Simulation summary

r²SCAN+rVV10 run on freestanding (101̄0)-oriented α-Ga₂O₃ (corundum structure, R3̄c) film 10 cation layers thick, indices based on a 5.0 × 5.0 × 13.4 Å unit cell, bare surfaces (remark: not checked against measurements) finished: surface stress f along the 4.99 Å cell axis (f > 0 for tension) = 0.93 N/m, surface stress τ transverse to the 4.99 Å unit-cell edge (τ > 0 tensile) = -0.84 N/m, magnitude of the surface shear stress along the 4.99 Å cell edge = 0.01 N/m